First-principles data

When trigonal YCuTe$_{2}$ in P3m1, No. 156 (wavelength: 248) is calculated with HSE06 with independent particles, the linear absorption coefficient at a wavelength of 248 nm from HSE06 hybrid-functional bands is 90.92 per μm and the HSE06 high-frequency dielectric constant in the independent-particle approximation is 9.20.